First-principles data

formula; symmetry; functional; frequency of the lowest Γ-point optical mode (negative values denote imaginary frequencies) [cm-1]
AlGaNbTi; No. 47; MACE-MPA-0 (machine-learned potential); 128.9
CoPS; No. 31; HSE; 204.9